Calculated properties

As measured, Al2S3 (P61) has a band gap of 4.1 eV. According to GLLB-SC, rhombohedral Al2S3 (aluminium sulfide) [R-3c, No. 167] has a calculated min. direct gap of 4.541 eV.
According to HSE06@PBE, monoclinic ordered Ge0.75Sn0.25O2 [C2/m, No. 12] has a calculated min. direct gap of 3.138 eV.
According to GLLB-SC, hexagonal K5AuAs2 [P63/mmc, No. 194] ((10-10)-plane biaxial strain: +1.6%) has a calculated min. direct gap of 1.992 eV.
According to PBE, tetragonal Pb4HgS5 [I-4m2, No. 119] has a calculated min. direct gap of 1.043 eV.
At the HSE06 level, monoclinic HfCl4 (hafnium tetrachloride) [C2/c, No. 15] shows a calculated min. direct gap of 5.171 eV.
According to B3PW91, trigonal LaScTe3 [P3m1, No. 156] (at the lattice parameters of LaAlTe3) has a calculated min. direct gap of 2.092 eV.
According to PBEsol, layered lithium niobite ((0001)-plane biaxial strain: -0.5%) has a calculated min. direct gap of 1.653 eV.
According to PBEsol, tetragonal ordered ZnS0.5Se0.5 [P-4m2, No. 115] has a calculated min. direct gap of 1.553 eV.
According to PBE, rhombohedral CdPtCl6 [R-3, No. 148] has a calculated min. direct gap of 1.297 eV.
In experiments on unstrained BaO (NaCl type, Fm-3m), the smallest direct gap is 3.98 eV (single crystal, 2 K, direct gap at X point). According to r2SCAN, B8 barium oxide ((0001)-plane biaxial strain: -0.5%) has a calculated min. direct gap of 2.927 eV.
According to PBE, tetragonal potassium hexabromostannate [P4/mnc, No. 128] ((001)-plane biaxial strain: +2.4%) has a calculated min. direct gap of 1.525 eV.
At the HSE06@PBE level, rhombohedral In3Ga3WO12 [R3, No. 146] ((0001)-plane biaxial strain: +2%) shows a calculated min. direct gap of 3.452 eV.
At the HSE06 level, trigonal Ga5InAs6 [P3m1, No. 156] shows a calculated min. direct gap of 0.887 eV.
At the PBEsol level, trigonal PbZnSSe [P3m1, No. 156] shows a calculated min. direct gap of 1.099 eV.
Measurements on unstrained HfO2 (phase not stated) find a smallest direct gap of 5.9 eV. According to HSE06@PBE, tetragonal HfO2 (hafnia) [P42/nmc, No. 137] ((001)-plane biaxial strain: -1%) has a calculated min. direct gap of 6.561 eV.
At the AM05 level, monoclinic Mg2TiSiO6 [Cm, No. 8] (at the lattice parameters of Mg2SiGeO6) shows a calculated min. direct gap of 3.848 eV.